Computed values

indium aluminum antimonide (In$_{2}$AlSb$_{3}$) (Cm, #8)
functional: DFT (PBEsol)
remark: doubtful: the gap is so narrow that the bands may be inverted
harmonic mean of the directional hole effective masses: 0.052 m₀